Computed values

CrB-type yttrium monosilicide by r2SCAN+rVV10 => mean atomic volume 21.6 Å3/atom
ZnH(OH) (#156) by r2SCANh => mean atomic volume 10.1 Å3/atom
Li2MgMnSc2O6 (Fddd) by r2SCAN+U => mean atomic volume 10.1 Å3/atom
As6S5 (P1), no spin by r2SCAN+rVV10 => mean atomic volume 26.1 Å3/atom
Ba<sub>3</sub>YIn<sub>2</sub>O<sub>4</sub> (#129) by r2SCAN => mean atomic volume 22.7 Å3/atom
KCa<sub>2</sub>Ta<sub>3</sub>O<sub>10</sub> (#2) by r2SCAN => mean atomic volume 13.9 Å3/atom
Sr<sub>2</sub>InPaO<sub>6</sub> (#14) by r2SCAN => mean atomic volume 14.9 Å3/atom
Cd<sub>15</sub>Ga<sub>16</sub>SnO<sub>16</sub>N<sub>16</sub> (#1) by HSE06 => mean atomic volume 13.5 Å3/atom
Cu<sub>3</sub>Ge (copper germanide) (#221) by r2SCAN => mean atomic volume 12.4 Å3/atom
AcAl4 (I4/mmm) by r2SCAN => mean atomic volume 22.4 Å3/atom
Rb2CaCdF6 (P4/mcc) by r2SCAN => mean atomic volume 17.3 Å3/atom
Li<sub>8</sub>HfO<sub>6</sub> (#185) by r2SCAN => mean atomic volume 9.9 Å3/atom